Calculated properties

1. Pd8Al [I4/mmm], (001) surface, 7.7 Å film: PBEsol calculated electronic band gap 0.0 eV
2. AgCo4MnTe2Se6 [R3m, No. 160]: r2SCAN calculated electronic band gap 0.0 eV